Task: estimate the PBEsol result for Pb$_{2}$HfZrO$_{6}$ (#99) (-1% biaxial strain in the (100) plane).
Answer: lattice constant c 16.71 Å, theoretical density 9.211 g/cm3, nearest-neighbor distance averaged over all atoms 2.128 Å, minimum first-shell distance around Pb 2.543 Å, maximum distance from Pb to its first-shell neighbors 2.558 Å and strain component in the direction normal to (100) 0.645 %

Experiment gives ZnO (zincite, P63mc) a density of 5.6 g/cm³ (synthetic).
Task: estimate the PBEsol result for ZnO (#136).
Answer: a-axis lattice constant 5.528 Å, lattice constant c 3.249 Å, theoretical density 5.445 g/cm3 and nearest-neighbor distance averaged over all atoms 1.942 Å

Task: estimate the revPBE result for Al$_{2}$Ru (#164) (on the lattice of Al2Cu) (remark: without LO-TO splitting).
Answer: highest phonon wavenumber at q = 0 (without LO–TO splitting) 351 cm⁻¹

Task: estimate the PBE0 result for ScGa$_{2}$In$_{3}$N$_{6}$ (#12).
Answer: calculated VBM–CBM gap 2.79 eV

Q: What does r2SCAN give for TiNb$_{2}$TaC$_{4}$ (#10) (+3% uniaxial strain along [100])?
A: The maximum distance from Nb to its first-shell neighbors is 2.275 Å and the average transverse strain is -0.650 %.

Task: estimate the r2SCAN result for TiMoCN (#160).
Answer: V/N 10.0 Å³ per atom

Task: estimate the optB88-vdW result for MnFePtNi$_{5}$ (#123) (-3% biaxial strain in the (100) plane, other dimensions held).
Answer: net magnetic moment μ 1.16 μB/atom

Q: What does vdW-DF-C09 give for Pb$_{2}$NbSnSe$_{6}$ (#123)?
A: The mean density of states in a window of roughly ±0.2 eV centred on E$_{F}$ is 0.321 states/eV per atom.

Task: estimate the GFN1-xTB (tight binding) result for Ge$_{7}$Sn (#156).
Answer: V/N 25.2 Å³ per atom

Task: estimate the SevenNet-l3i5 (machine-learned potential) result for Ba$_{2}$NbRuO$_{6}$ (#225).
Answer: G$_{VRH}$ 71.47 GPa, polycrystalline Young's modulus (Hill) 187.4 GPa, elastic stiffness c11 276.7 GPa, elastic stiffness c12 110.0 GPa, elastic stiffness c44 64.50 GPa and polycrystalline Poisson's ratio ν (Hill average) 0.311

Task: estimate the MS2 result for hexagonal YAlO3 (P63/mmc) (remark: doubtful: it includes the strain energy of another functional's geometry).
Answer: relative energy E$_{rel}$ (reference: R$\bar{3}$c structure) 84.89 meV/atom

Q: What does GW (G0W0@LDA) give for HCl (#107) (at 3 GPa)?
A: The calculated min. direct gap is 8.244 eV.

Q: What does HSE06 give for HfGeO$_{4}$ (#115)?
A: The calculated VBM–CBM gap is 2.78 eV.

Task: estimate the PET-OMat-S (machine-learned potential) result for Zr$_{2}$TaTiSi$_{4}$ (#6).
Answer: V/N 16.4 Å³ per atom

Task: estimate the PBEsol result for Zr$_{4}$GeSb$_{7}$ (#6) (+1.6% biaxial strain in the (001) plane, other dimensions held) (remark: doubtful: two programs disagree under PBEsol).
Answer: E$_{strain}$ 8.081 meV/atom

Task: estimate the r2SCAN result for Zr2MoSnTe8 (P2/m) (remark: doubtful: it includes the strain energy of another functional's geometry).
Answer: formation enthalpy -0.56 eV per atom

Task: estimate the PW91 result for NiSb (#63).
Answer: mean density of states in a window of roughly ±0.4 eV centred on E$_{F}$ 0.593 states/eV per atom

Task: estimate the r2SCAN result for YSc$_{2}$AlN$_{4}$ (#119).
Answer: a-axis lattice constant 4.575 Å, lattice constant c 8.942 Å, theoretical density 4.646 g/cm3 and nearest-neighbor distance averaged over all atoms 2.178 Å

Q: What does PBE give for Ba2AuScCl8 (P4mm) (remark: doubtful)?
A: The mean density of states in a window of roughly ±0.4 eV centred on E$_{F}$ is 0.192 states/eV per atom.

Q: What does MACE-MPA-0 (machine-learned potential) give for Mg3Cd2Zn3O8 (P3m1) (-1.5% uniaxial strain along [1-100])?
A: The E$_{strain}$ is 0.908 meV/atom and the longitudinal stress in uniaxial tension (+) or compression (−) is -1.447 GPa.

Task: estimate the PET-OMat-S (machine-learned potential) result for Ni$_{4}$AgCuSn$_{2}$ (#166) (+1.6% biaxial strain in the (0001) plane, other dimensions held).
Answer: E$_{strain}$ 7.135 meV/atom and average in-plane stress (σ$_{xx}$ + σ$_{yy}$)/2 (tensile > 0) 4.872 GPa

Task: estimate the PBEsol result for LiPbN (#131).
Answer: a-axis lattice constant 3.824 Å, lattice constant c 6.803 Å, theoretical density 7.615 g/cm3 and nearest-neighbor distance averaged over all atoms 2.128 Å

Task: estimate the LDA result for Pb$_{3}$Si$_{5}$ (#38).
Answer: lowest zone-centre optic mode frequency (negative when imaginary) 17.51 cm⁻¹

Q: What does PBE+U give for KNa$_{2}$CrO$_{3}$ (#136)?
A: The V/N is 16.4 Å³ per atom.

Q: What does PBEsol give for SrLaGaO$_{4}$ (#107) (on the lattice of SrLaAlO4)?
A: The nearest-neighbor distance averaged over all atoms is 2.077 Å and the ⟨d$_{NN}$⟩ (Ga site, 6-fold coordination) is 1.952 Å.

Task: estimate the PET-OMat-S (machine-learned potential) result for ZnAl$_{4}$ (#166) (remark: without LO-TO splitting).
Answer: highest phonon wavenumber at q = 0 (without LO–TO splitting) 302 cm⁻¹

Q: What does vdW-DF-cx give for HfTaC2 (R-3m)?
A: The mean density of states in a window of roughly ±0.2 eV centred on E$_{F}$ is 0.278 states/eV per atom and the average electron speed at the Fermi level is 7.473 10⁵ m/s.

Task: estimate the LDA result for Cd3SeTe2 (C222) (-4.5% biaxial strain in the (100) plane).
Answer: V/N 26.7 Å³ per atom

Task: estimate the PBEsol result for Ti$_{4}$HgPbC$_{2}$ (#187) (-0.5% biaxial strain in the (11-20) plane).
Answer: calculated VBM–CBM gap 0.00 eV

Task: estimate the PET-OMat-S (machine-learned potential) result for PdNiSi2 (P21/m) (-0.75% biaxial strain in the (001) plane).
Answer: V/N 13.5 Å³ per atom

Task: estimate the LDA result for CuInSSe (#24) (-1.5% biaxial strain in the (001) plane).
Answer: V/N 21.5 Å³ per atom

Task: estimate the PBEsol result for PtPdSi (F-43m).
Answer: formation enthalpy -0.72 eV per atom